Simulation summary

According to HSE06, LiAgLuBiTe4 (space group P2/m, #10) (remark: doubtful: it includes the strain energy of another functional's geometry) has a formation energy referenced to the P2/m phases of Li2LuBiTe4 and Ag2LuBiTe4 of -5.588 meV/atom.